Calculated properties

Crystal, Symmetry, Theory, "Orientationally averaged electronic relative permittivity ε_r,∞", Zero-frequency electronic refractive index (directional average)
CsRbNa2Zr2O6, Amm2, r2SCAN+D3(BJ), 3.104, 1.762